compound; space group; system; functional; theoretical minimum direct band gap [eV]
lead zirconium titanium oxide (Pb₃ZrTi₂O₉); Cmmm; at 7.5 GPa; HSE06; 3.281